| formula | space group | system | functional | remark | energy of substitution [eV] |
|---|---|---|---|---|---|
| In5P2Sb3 | Cm | Pb substituting for In (site 3 of 5), 1 in 15 | PET-OMat-S (machine-learned potential) | - | 0.76 |
| CaLa2Se4 | #122 | I incorporated on the Se sublattice, 1 in every 16 substituted | rev-vdW-DF2 | doubtful: it includes the strain energy of another functional's geometry | 1.44 |
| Ba3Mg2Cu2Sb4 | #164 | Bi incorporated on the Sb sublattice (4-fold site), 1 in every 16 substituted | AM05 | doubtful: it includes the strain energy of another functional's geometry | 0.42 |
| Ca2Pd3AuSi4 | P-4m2 | Cd substituting for Au, 1 in 4 | DFT (r2SCAN) | - | 0.86 |
| Ru2CoNi2Al5 | #123 | Fe incorporated on the Ru sublattice, 1 in every 8 substituted | GAM | doubtful: it includes the strain energy of another functional's geometry | 1.01 |
| La8Bi3Te4Se | #166 | W incorporated on the Bi sublattice, 1 in every 6 substituted | DFT-PBEsol | - | 4.83 |
| HfVCo4 | #216 | Sc incorporated on the Hf sublattice, 1 in every 4 substituted | DFT (LDA) | doubtful: it includes the strain energy of another functional's geometry | 0.33 |
| Mo2RuSe4 | #2 | S incorporated on the Se sublattice (site 4 of 4), 1 in every 16 substituted | r2SCAN+D3(BJ) | - | -0.43 |
| Ba2ZnAl7 | #115 | Y incorporated on the Ba sublattice, 1 in every 8 substituted | DFT (r2SCAN) | - | 0.07 |
| TiNb6Ga | #38 | Hf incorporated on the Ti sublattice, 1 in every 4 substituted | DFT (r2SCAN) | - | 0.17 |
| GaAl5N5P | #146 | Ge incorporated on the Al sublattice (site 1 of 3), 1 in every 10 substituted | DFT (r2SCAN) | - | 4.06 |
| ScZrN2 | #123 | Sb incorporated on the Sc sublattice, 1 in every 8 substituted | DFT (r2SCAN) | - | 7.77 |
| ScAg5 | #123 | Cu incorporated on the Ag sublattice (next to 10 Ag), 1 in every 20 substituted | DFT-PBEsol | - | 0.35 |
| AlSBr | C2/m | Ge substituting for Al, 1 in 12 | HSE06+D3(BJ) | doubtful: it includes the strain energy of another functional's geometry | 3.21 |
| HfTa3C4 | #139 | vanadium incorporated on the Ta sublattice (site 1 of 2), 1 in every 12 substituted | DFT (LDA) | doubtful: it includes the strain energy of another functional's geometry | 0.78 |
| Ti4NbC4 | #87 | Si incorporated on the C sublattice, 1 in every 16 substituted | r2SCAN+D3(BJ) | doubtful: it includes the strain energy of another functional's geometry | 3.46 |
| Ca4PdO6 | #167 | K incorporated on the Ca sublattice (6-fold site), 1 in every 16 substituted | hybrid DFT (HSE06) | doubtful: it includes the strain energy of another functional's geometry | 6.28 |
| Ta4MoSSe9 | #8 | As incorporated on the Se sublattice (site 9 of 9), 1 in every 27 substituted | PET-OMat-S (machine-learned potential) | doubtful: it includes the strain energy of another functional's geometry | 1.19 |
| CaMgY2 | #99 | Zr incorporated on the Ca sublattice, 1 in every 8 substituted | DFT (r2SCAN) | - | 0.79 |
| Y4O | Pm-3m | N substituting for O, 1 in 8 | DFT (LDA) | doubtful: it includes the strain energy of another functional's geometry | 2.84 |
| Ga4SnSb2Te | #121 | Bi incorporated on the Te sublattice, 1 in every 4 substituted | DFT (r2SCAN) | - | 0.96 |
| Ti6MnIn2 | P-62m | Hg substituting for In, 1 in 6 | MACE-MPA-0 (machine-learned potential) | - | 0.21 |
| ZnIn2SnAs4 | I-42m | Cd substituting for Zn, 1 in 4 | MACE-MPA-0+D3(BJ) (machine-learned potential) | - | 0.25 |
| TiMo3Al12 | #8 | Nb incorporated on the Mo sublattice (site 1 of 3), 1 in every 6 substituted | PET-OMat-S (machine-learned potential) | - | -0.20 |
| Ti3TaIn2C2 | #156 | W incorporated on the Ta sublattice, 1 in every 4 substituted | optB86b-vdW | doubtful: it includes the strain energy of another functional's geometry | 0.87 |
| stishovite (silica) | - | Zn incorporated on the Si sublattice, 1 in every 8 substituted | r2SCAN+D3(BJ)-ATM | - | 8.32 |
| Mg2SiO4 | P-3m1 | In substituting for Si, 1 in 6 | AM05 | doubtful: it includes the strain energy of another functional's geometry | 7.45 |
| ScAg2In | #225 | Au incorporated on the Ag sublattice, 1 in every 16 substituted | r2SCAN+SOC | doubtful: it includes the strain energy of another functional's geometry | -0.81 |
| Y4AsSe3 | #221 | P incorporated on the Se sublattice, 1 in every 12 substituted | hybrid DFT (HSE06) | doubtful | -0.32 |
| 1T'-tantalum ditelluride | #12 | Bi incorporated on the Te sublattice (site 3 of 3), 1 in every 18 substituted | rVV10 | - | 1.17 |
| Cd2HgSe3 | #146 | Zn incorporated on the Cd sublattice (site 2 of 2), 1 in every 8 substituted | DFT (r2SCAN) | - | -0.09 |
| In2Ge2O7 | Fd-3m | Rh substituting for In, 1 in 8 | r2SCAN+rVV10 | - | 3.93 |